Formula, Symmetry, System, Functional, Remark, Result
OH-terminated α-cristobalite SiO2(101) bearing 4.9 single Si–OH groups per square nanometer, -, "Mn atom (in HMnO; bonded to O, and to 2 O of the surface) of the adsorbed product of the step O-Mn(EtCp)* + H2O → O-Mn(OH)* + EtCpH (earlier: Mn(EtCp)2 binds at O-H and loses EtCp as EtCpH), at a coverage of 0.61/nm²", r2SCAN ΔSCF on r2SCAN+rVV10 geometries, not checked against measurements; the product may have lower forms; about the mean of a spin-split line; less sure for a transition metal in a compound, initial-state part of the Mn 2p3/2 shift (relative to Mn bonded to 8 C in gaseous Mn(MeCp)(CO)3) 0.00 eV
Mo(110)/wz-Al0.67Sc0.33N(0001)/Mo(110) heterostructure under short-circuit conditions, -, "8 cation planes thick, ordered alloy with zigzag chains of the rarer cation, bcc Mo strained to fit the film, single domain, with Ga in place of all the outermost cations at its top interface, polarized toward the top interface", r2SCAN+rVV10, not checked against measurements, shift of the top interface's electron barrier from the stoichiometric interface's 0.62 eV
acid hydrolysis of the Si–O bond in the low-k organosilicate cluster model Si(CH3)2(OH)-OH by aqueous H3O⁺, -, "3 additional explicit water molecules, 1 M etchant, associative mechanism", ωB97M-V/SMD//B3LYP-D4, "this method missed its lab check; probably too high, as the hydronium must stay beside the bond", "Gibbs energy barrier at 25 °C (largest rise from the reactants or any minimum reached first) 73.8 kJ/mol; log10 of the Eyring rate per bond in s⁻¹ (25 °C, 1 mol/L of etchant) -0.1; log10 of the second-order Eyring rate constant per bond in L mol⁻¹ s⁻¹ (25 °C, dilute limit) -0.1"
amorphous In-Ga-Zn-O (In:Ga:Zn = 3:2:1), -, "O atom (bonded to 1 In, 1 Ga and 1 Zn; 3.52 Å from the defect) at an O vacancy (charge +2; the missing O was bonded to 1 In, 2 Ga and 1 Zn; nearest metals In at 2.3 Å, Zn at 2.4 Å, Ga at 2.6 Å, Ga at 2.7 Å and Ga at 3.1 Å)", r2SCAN, such values missed their lab check; a learned potential made the glass, quadrupole coupling C_Q of ¹⁷O 5.60 MHz; field-gradient asymmetry η 0.13
C on O's site near the interface of amorphous HfO2 on amorphous InGa3Zn2O8, -, 0.1 Å into the amorphous HfO2 from interface 1, r2SCAN, one site in one model; one charge is only metastable; includes a wider rearrangement of the stack; the same calculation in HSE06 missed its lab check, transition level above valence band of amorphous InGa3Zn2O8 (+6/+4) 2.46 eV; transition level above valence band of amorphous InGa3Zn2O8 (+1/0) 2.81 eV; transition level above valence band of amorphous InGa3Zn2O8 (0/-1) 3.02 eV
trigonal Nb2N (diniobium nitride), P-31m, "Be solute, chemical potentials bounded by the elemental phases or spontaneous vacancy formation, competing compounds not considered", RPBE on r2SCAN geometries, not checked against measurements, "equilibrium activation energy of diffusion as an interstitial, from its most stable site (Nb-rich) 3.07 eV; equilibrium activation energy of diffusion as an interstitial, from its most stable site (N-rich) 2.99 eV"
amorphous In-Ga-Zn-O (In:Ga:Zn = 5:1:6), -, "Zn atom (bonded to 4 O; to 5 O without the defect; 3.73 Å from the defect) at interstitial H (charge +1; as a hydroxyl; nearest metals In at 2.6 Å, In at 2.7 Å, In at 2.7 Å, Zn at 2.9 Å and Ga at 2.9 Å)", HSE06 on r2SCAN geometries, such values missed their lab check; a learned potential made the glass; includes a lasting rearrangement of the glass, quadrupole coupling C_Q of ⁶⁷Zn 24.6 MHz
silicon-I, -, "interstitial ruthenium, neutral charge state, spin magnetic moment 2 μB", PBEsol (partly with r2SCAN force constants) + T-matrix, "not checked against measurements; leaves out scattering by the defect's spin or reorientation; from a small supercell, whose images affect the defect strongly", "lowest resonant phonon-scattering frequency (sharp or broad, from the scattering phase shifts) 4.4 THz"
m-zirconia, -, "carbon substituting for oxygen, O site, CN = 3 (Zr), d_avg = 2.09 Å, M = 0 μB (q = +6), 1 μB (q = +5)", DD-r2SCAN, it has rearranged away from the named sites; one charge is never the lowest (negative U); an unsure charge correction; such values missed their lab check, "relaxation energy (charge +6, from the geometry of charge +5) 2.23 eV; Huang Rhys factor (charge +6, from the geometry of charge +5) 41; effective phonon energy (charge +6, along the +6/+5 configuration coordinate) 51 meV; relaxation energy (charge +5, from the geometry of charge +6) 1.58 eV; Huang Rhys factor (charge +5, from the geometry of charge +6) 28; effective phonon energy (charge +5, along the +6/+5 configuration coordinate) 54 meV"
amorphous In-Ga-Zn-O (In:Ga:Zn = 2:1:2), -, "Ga atom (neighbours O at 1.80, 1.84, 1.84 and 1.89 Å; nearest metal Zn at 2.99 Å), sample 6, generated by quenching, no defect introduced", LAK ΔSCF on r2SCAN geometries, not checked against measurements; a learned potential made the glass, core-level Ga 2p binding-energy shift (relative to its element's mean in the defect-free film) 0.02 eV
isolated Ir adatom on Au(111) under 3% biaxial tensile strain, -, -, r2SCAN+rVV10, "the adatom is metastable, as it's lower once it enters or rearranges the surface; functionals disagree on its spin", energy change on exchange with a surface atom -1.256 eV
tetragonal MoSi2 (molybdenum disilicide), I4/mmm, "potassium diffusion by exchange with a vacancy, on the Si sublattice, in a pair with one Si vacancy", PBEsol on r2SCAN geometries, not checked against measurements; may not be converged with the cell's size, solute-vacancy binding energy (positive if they attract) 1.17 eV